La2 Mn2 O7 Y1 (Cmcm) by PBE+U => ΔH<sub>f</sub> -3.12 eV atom⁻¹
O3-NaTiO<sub>2</sub> by DFT (PBEsol) => N(E) within ~0.4 eV of E<sub>F</sub> 0.463 states/eV per atom
Al1 N7 Sc4 Y2 (Imm2), +3% strain along the [100] axis, no transverse cell relaxation by DFT (PBE) => nearest-neighbor distance averaged over all atoms 2.266 angstrom, minimum first-shell distance around N 2.171 angstrom, maximum first-shell bond length around nitrogen 2.425 angstrom
Co1 Mn1 Pd2 (Pmmm), ε_[001] = -0.5%, uniaxial by WC => N(E) within ~0.2 eV of E<sub>F</sub> 0.833 states/eV per atom, ⟨v<sub>F</sub>⟩ 3.086 10⁵ m/s, DOS spin polarization near E<sub>F</sub> -60.95 %, largest local magnetic moment (spin contribution) 3.736 μ_B
O6 P1 Pb2 Ta1 (Amm2) by r2SCAN meta-GGA => computed minimum direct energy gap 2.169 eV
As1 Ba1 Ni2 Sb1 (I4mm), ε_[001] = +4.5%, uniaxial by DFT (PBEsol) => average volume per atom 21.3 A^3/atom
N2 O1 Ti2 (Cmc2<sub>1</sub>) by DFT (PBEsol) => minimum optical phonon frequency ω<sub>min</sub> at the Γ point (imaginary modes negative) 106.2 1/cm, average high-frequency dielectric constant 6.027, long-wavelength index of refraction (isotropic average) 2.455
ordered Si<sub>0.5</sub>Ge<sub>0.5</sub> (P6<sub>3</sub>/mmc) by DFT (PBE) => average volume per atom 18.4 A^3/atom
O3 Pb1 Sn1 (R32) by DFT (PBE) => electron effective mass 0.55 m₀
ZnFeO2 (P4/mmm) by DFT (PBEsol) => minimum optical phonon frequency ω<sub>min</sub> at the Γ point (imaginary modes negative) 126.0 1/cm
Ga4 O8 Sn1 (C2/m) by DFT (PBEsol) => electron effective mass 0.25 m₀
Ni2Cu (I4/mmm), +2% biaxial strain in the (001) plane by DFT (PBEsol) => out-of-plane strain ε<sub>⊥</sub> for the (001) orientation -2.727 %
Cd1 Li1 Mg1 Pd1 (F-43m) by PET-OMat-S (machine-learned potential) => isotropic shear modulus μ (Hill approximation) 21.23 GPa, E<sub>Hill</sub> 57.39 GPa, elastic stiffness constant C<sub>11</sub> 73.82 GPa, elastic stiffness constant C<sub>12</sub> 60.02 GPa, elastic stiffness constant C<sub>44</sub> 42.99 GPa, Voigt-Reuss-Hill Poisson ratio ν<sub>VRH</sub> 0.352
SrHfO3 (P4/mbm) by HSE06@PBE => computed energy band gap 5.52 eV; vs experiment: SrHfO3 (cubic perovskite, Pm-3m): band gap = 6.1 eV
O2 Zr1 (P4<sub>2</sub>/nmc), ε<sub>biax</sub> = -2.4% in the (001) plane by PBE0@PBE => computed energy band gap 6.92 eV; vs experiment: unstrained O2 Zr1 (tetragonal, P42/nmc): band gap = 5.8 eV
ordered In<sub>0.75</sub>Ga<sub>0.25</sub>N (P3m1), ε<sub>biax</sub> = +3.6% in the (10-10) plane by DFT (PBEsol) => average volume per atom 15.1 A^3/atom
Sc2In3GaN6 (Cm) by DFT (PBEsol) => unit cell dimension a 10.12 angstrom, cell parameter along the b axis 4.566 angstrom, lattice constant c 6.371 angstrom, ρ<sub>calc</sub> 6.977 g cm⁻³, nearest-neighbor distance averaged over all atoms 2.193 angstrom, conventional-cell β 107.9 °
Br6 Gd1 La1, nanosheet by HSE06 hybrid DFT => E<sub>vac</sub> − E<sub>CBM</sub> 3.05 eV
Al7 Au3 Lu1 (R-3c), ε_[11-20] = +1%, uniaxial by PET-OMat-S (machine-learned potential) => ΔE vs. the undeformed cell 0.741 meV atom⁻¹, uniaxial tensile stress (negative in compression) 1.325 GPa
Eu3Ni2In7 (Cmmm) by PBE+U => unit cell dimension a 4.777 angstrom, cell parameter along the b axis 27.33 angstrom, lattice constant c 4.771 angstrom
Al2 Co1 Mn1 Pt4 (R-3m), at a pressure of 10 GPa by DFT (PBEsol) => ΔV/V<sub>0</sub> -4.258 %
Be5Pd (F-43m) by DFT (PBE) => N(E) within ~0.2 eV of E<sub>F</sub> 0.151 states/eV per atom
Pb6 S5 Se1 (C2/m), ε<sub>biax</sub> = +1.5% in the (100) plane by DFT (PBEsol) (remark: doubtful: the gap is so narrow that the bands may be crossed or inverted) => computed minimum direct energy gap 0.122 eV
Ge7C (P3m1) by WC => N(E) within ~0.4 eV of E<sub>F</sub> 0.114 states/eV per atom
Ba1 O6 Pt2 Sr1 (P-6m2) by HSE06@PBE => computed energy band gap 3.30 eV
Cu2 In1 O4 Sc1 (P2/m) by DFT (PBE) => electron effective mass 0.65 m₀
C5 Si5 Sn1 Ti1 (P3m1) by rev-vdW-DF2 => ΔH<sub>f</sub> -0.09 eV atom⁻¹
S1 Sb4 Se2 Te3 (Cm) by DFT (PBEsol) => minimum first-shell distance around S 2.621 angstrom, maximum first-shell bond length around sulfur 2.621 angstrom
InGaPAs (P-4m2), -1.2% biaxial strain in the (110) plane by DFT (PBE) => computed minimum direct energy gap 0.233 eV
Nb1 Si8 Ta1 W2 (Cmmm), Cmmm chemical order, 50% hetero-pairs by LAK => N(E) within ~0.4 eV of E<sub>F</sub> 0.217 states/eV per atom
C1 N4 Nb5 (R-3m), at a pressure of 6 GPa by DFT-LDA => average volume per atom 10.4 A^3/atom
TiVC2 (R-3m) by PET-OMat-S (machine-learned potential) => ΔH<sub>f</sub> -0.69 eV atom⁻¹